First-principles data

| crystal | space group | method | electric field gradient V_zz at Ir [×10²¹ V/m²] | EFG asymmetry (Ir) | magnitude of the Ir quadrupole coupling constant [MHz] | highest NQR transition frequency for Ir [MHz] |
|---|---|---|---|---|---|---|
| Mg4IrCu2 | R-3m | r2SCAN | -4.95 | 0.00 | 97.6 | 48.8 |